Within r2SCAN, tetragonal Li₅CaYbBi₃ in I4mm is found to have a ρ of 6.26 g/cm3, an energy relative to the most stable decomposition products of 19 meV atom⁻¹ and an atomization energy per atom of 2.67 eV/atom.